First-principles data

KLa2IrO6 (P21/c, No. 14) by r2SCAN => magnetization M 0.0 Bohr magnetons per atom
ZrNi4As2 (P42/mnm, No. 136) by PBE => magnetization M 0.0 Bohr magnetons per atom